DFT results

We ran r²SCAN on Mn$_{2}$Co$_{2}$Ni$_{2}$InAl (No. 115) and found that its electrons per atom (filled shells, Mn 3d) is 5.7, its band centre from the Fermi level (filled shells, Mn 3d) is -2.47 eV, its electrons per atom (filled shells, Co 3d) is 7.9, its band centre from the Fermi level (filled shells, Co 3d) is -1.88 eV, its electrons per atom (filled shells, Ni 3d) is 8.9 and its band centre from the Fermi level (filled shells, Ni 3d) is -2.17 eV.
We ran r²SCAN on YCoP (No. 194) and found that its electrons per atom (filled shells, Y 4d) is 2.2, its band centre from the Fermi level (filled shells, Y 4d) is -2.52 eV, its electrons per atom (filled shells, Co 3d) is 8.0, its band centre from the Fermi level (filled shells, Co 3d) is -1.66 eV, its electrons per atom (filled shells, P 3p) is 3.8 and its band centre from the Fermi level (filled shells, P 3p) is -4.05 eV.
When CsRb$_{2}$Tl$_{3}$Br$_{6}$ (No. 12) is calculated with r²SCAN+rVV10, the electrons per atom (filled shells, Cs 5p) is 6.0, the band centre from the valence band top (filled shells, Cs 5p) is -7.05 eV, the electrons per atom (filled shells, Rb 4p) is 6.0, the band centre from the valence band top (filled shells, Rb 4p) is -9.60 eV, the electrons per atom (filled shells, Tl 6s) is 2.0 and the band centre from the valence band top (filled shells, Tl 6s) is -3.36 eV.
When RbPuSnSe$_{3}$ (No. 11) is calculated with r²SCAN+rVV10, the electrons per atom (filled shells, Rb 4p) is 6.0, the band centre from the valence band top (filled shells, Rb 4p) is -11.72 eV, the electrons per atom (filled shells, Pu 6d) is 2.0, the electrons per atom (filled shells, Pu 5f) is 5.3, the band centre from the valence band top (filled shells, Pu 5f) is -0.81 eV and the electrons per atom (filled shells, Sn 5s) is 1.6.